DFT results

formula  symmetry  case  functional  remark  result
AgCu<sub>8</sub>  I4/mmm  -  r²SCAN+rVV10  -  N(E) within ~0.2 eV of E<sub>F</sub> 0.289 states/eV per atom
Pt3TeSSe4  No. 156  +1% biaxial strain in the (0001) plane  r²SCAN+D3(BJ)  -  lattice parameter a 3.791 angstrom; lattice parameter c 15.26 angstrom; volumetric mass density 9.271 g/cm3; mean nearest-neighbor separation 2.528 angstrom; d<sub>min</sub>(S–first shell) 2.486 angstrom; longest S–X distance (X = first-shell neighbor) 2.486 angstrom
SnSiS<sub>4</sub>  I-4  -  revPBE0  -  calculated lowest direct bandgap 4.235 eV
Hf<sub>2</sub>S  P6<sub>3</sub>/mmc  -  r2SCAN meta-GGA  -  phonon-limited basal-plane resistivity at 300 K 45.39 μΩ-cm; phonon contribution to the c-axis resistivity at 300 K 43.58 μΩ-cm; λ 0.304; electron mean free path at 300 K 5.939 nm
Sc<sub>2</sub>SiTe  R-3m  -1% biaxial strain in the (10-10) plane  PET-OMat-S (machine-learned potential)  -  energy difference ΔE with respect to the unstrained lattice 1.648 meV atom⁻¹; half-trace of the in-plane stress tensor (compression negative) -1.167 GPa
Ba<sub>2</sub>AuO<sub>2</sub>Cl  R-3m  +2% biaxial strain in the (11-20) plane, other dimensions held  r2SCAN meta-GGA  -  energy difference ΔE with respect to the unstrained lattice 6.190 meV atom⁻¹; half-trace of the in-plane stress tensor (compression negative) 1.816 GPa
InGaNAs  Pm  -  HSE06 hybrid DFT  -  N(E) within ~0.2 eV of E<sub>F</sub> 0.098 states/eV per atom
MoCu4  R-3m  -  MACE-MPA-0 (machine-learned potential)  -  cell volume per atom 13 Å^3/atom
VWAgPt  Pmmm  -  DFT (PBEsol)  without LO-TO splitting  highest Γ-point phonon frequency 230 cm⁻¹
CoSbS  Pmn2<sub>1</sub>  on the lattice of CoAsS  DFT (PBEsol)  -  frequency of the lowest Γ-point optical mode (negative values denote imaginary frequencies) 131.4 cm⁻¹
Ag<sub>2</sub>Cu<sub>2</sub>BiSb  P-4m2  -  HISS  -  cell volume per atom 20 Å^3/atom
BaPbF<sub>6</sub>  R-3  -  DFT (PBEsol)  without LO-TO splitting  highest Γ-point phonon frequency 497 cm⁻¹
LaTiSi  P4/nmm  -  LAK  -  E<sub>form</sub> -0.6 eV per atom
KAuGe<sub>2</sub>  P4/mmm  -  HSE06 hybrid DFT  -  E<sub>form</sub> 0.3 eV per atom
α-GeS  -  +1.5% shear strain between [010] and [100]  r²SCAN+rVV10  without LO-TO splitting  highest Γ-point phonon frequency 338 cm⁻¹
TiNb<sub>2</sub>N  P4/nmm  on the lattice of HfNb2N  PET-OMat-S (machine-learned potential)  -  frequency of the lowest Γ-point optical mode (negative values denote imaginary frequencies) 78.29 cm⁻¹
RbHgBiCl<sub>6</sub>  P312  -  DFT (PBEsol)  -  incompressibility 13 GPa
TiSnPtS<sub>6</sub>  P3m1  +3.6% shear strain between [1-100] and [11-20]  rev-vdW-DF2  -  calculated lowest direct bandgap 0.382 eV
Pt<sub>3</sub>Mg<sub>2</sub>Cu  P-3m1  -  MACE-MPA-0 (machine-learned potential)  -  E<sub>form</sub> -0.4 eV per atom
YAlF6  Fm-3m  -1.5% biaxial strain in the (001) plane  r2SCAN meta-GGA  without LO-TO splitting  highest Γ-point phonon frequency 692 cm⁻¹
NbRu<sub>2</sub>Ga  Fm-3m  on the lattice of VRu2Ga  SevenNet-l3i5 (machine-learned potential)  without LO-TO splitting  highest Γ-point phonon frequency 252 cm⁻¹
RbKS  F-43m  -  PET-MAD-S 1.6 (machine-learned potential)  -  E<sub>form</sub> -1.3 eV per atom
CaInP  P3m1  -  HSE06 hybrid DFT  doubtful: it includes the strain energy of another functional's geometry  E<sub>form</sub> -0.7 eV per atom
Pd3In2  I4/mmm  -  vdW-DF-C09  doubtful: it includes the strain energy of another functional's geometry  E<sub>form</sub> -0.5 eV per atom
Cs2Li4Br5Cl  I-42m  +3.6% shear strain between [100] and [001]  r2SCAN meta-GGA  -  mean nearest-neighbor separation 2.665 angstrom; d<sub>min</sub>(Cl–first shell) 2.387 angstrom; longest Cl–X distance (X = first-shell neighbor) 2.404 angstrom
BaSrGa<sub>2</sub>Ge<sub>2</sub>  P4mm  -  HISS  -  cell volume per atom 27 Å^3/atom
Cd<sub>3</sub>Hg<sub>2</sub>Te<sub>5</sub>  I-4m2  -  DD-RSH-CAM  -  calculated lowest direct bandgap 0.917 eV
InAlS<sub>2</sub>  Cc  -  DFT-LDA  doubtful: it includes the strain energy of another functional's geometry  E<sub>form</sub> -1.0 eV per atom
Mg3Pt2Au  P4/mmm  -1.5% biaxial strain in the (110) plane  HSE06 hybrid DFT  -  calculated electronic band gap 0.0 eV
In<sub>3</sub>P<sub>2</sub>As  Imm2  -  GFN1-xTB (tight binding)  -  cell volume per atom 27 Å^3/atom
Sr<sub>2</sub>Fe<sub>2</sub>OS<sub>2</sub>H<sub>2</sub>  I4/mmm  on the lattice of Sr2Fe2OS2F2  PBEsol+DMFT  -  highest long-lived on-site d-electron moment in the paramagnetic (PM) phase 3.790 Bohr magnetons; maximum instantaneous local moment of a d shell 3.820 Bohr magnetons
Ba<sub>2</sub>MgSe<sub>3</sub>  Immm  -  r2SCAN meta-GGA  doubtful: two programs disagree under PBEsol  calculated electronic band gap 2.4 eV